Computed values

Within PET-OMAD-S (machine-learned potential), Pd₂AuCu₃ in P4/mmm is found to have a ΔHf of -0.10 eV atom⁻¹.
Sc₄Ni₂ZnGa in R3̄m was studied in r2SCAN meta-GGA, where its a-axis length equals 4.587 Å, its c lattice constant equals 22.50 Å, its density ρ equals 5.253 g/cm^3, its mean nearest-neighbor separation equals 2.801 Å and its shortest nearest-neighbor distance equals 2.795 Å.
A 2D sheet of BaBi₂O₄ in R3̄m (2 layers) was studied in DFT (PBEsol), where its conduction band minimum below the vacuum level equals 2.12 eV.
The point defect F_{O} (site 4 of 7) in Na₂ZrGe₂O₇ in P1̄ (1 in 14) was studied in DFT (PBEsol), where its net magnetic moment of the simulation cell (spin only) equals 1 μ_B.
Within DFT (PBEsol), As substituting for Ge (next to 4 Sn) in Si5Ge2Sn3 in Imm2 (1 in 6) is found to have a near-Fermi-level density of states (DOS, window half-width ≈ 0.4 eV) of 0.197 states/eV per atom.
Within MACE-MPA-0 (machine-learned potential), NbNiSi in P4/nmm is found to have a lowest Γ-point phonon frequency excluding acoustic modes (imaginary reported as negative) of 126.3 cm-1.
Within r2SCAN meta-GGA, Cs2ZnCl2F3 in Cmmm is found to have a mean nearest-neighbor distance dNN(Cl) of 2.527 Å.
A neutral Pt interstitial in SrZr2Pt2 in I4/mmm (25-atom cell) was studied in optB88-vdW, where its near-Fermi-level density of states (DOS, window half-width ≈ 0.4 eV) equals 0.567 states/eV per atom.